DFT results

an As dangling bond (backed by one Al, one Ga and one In) with added S near the interface of Al$_2$O$_3$ on As-terminated In$_{0.5}$Ga$_{0.5}$As(001) (0.8 Å into the In0.5Ga0.5As from interface 2, the lower As-terminated (001) face of In0.5Ga0.5As against Al2O3) was studied in TASK (remark: one site in one model; a lower structure may be missing; the passivant also bonds to other atoms; a nearby site is lower; a lower state of another sort isn't counted; the same calculation in HSE06 missed its lab check), where its Fermi level position above the In$_{0.5}$Ga$_{0.5}$As VBM where the stable charge state changes between 0 and -1 equals 0.36 eV.